{"compound": "SiH2(NMe2)2 adsorbed on bare monoclinic ZrO2(-111)", "system": "intact molecule, surface coverage 0.75 nm^-2", "method": "r2SCAN+rVV10", "shortest N-Zr bond length between adsorbate and surface [Å]": 2.42, "shortest H-Zr bond length between adsorbate and surface [Å]": 2.19, "shortest Si-O bond length between adsorbate and surface [Å]": 1.77, "largest change in silicon-nitrogen bond length on adsorption [Å]": 0.156, "largest change in silicon-hydrogen bond length on adsorption [Å]": 0.059, "largest change in carbon-nitrogen bond length on adsorption [Å]": 0.039}
{"compound": "NH3 adsorbed on Si-terminated ZrSi2(021) (axes c < a < b)", "method": "rev-vdW-DF2", "minimum adsorbate–surface N–Zr distance [Å]": 2.43, "d(N–H) in the adsorbate [Å]": 1.03}